{"compound": "B₂SnTe₄", "space_group": "I422", "method": "DFT (r2SCAN)", "remark": "doubtful: it includes the strain energy of another functional's geometry", "ΔH_f [eV/atom]": 0.17}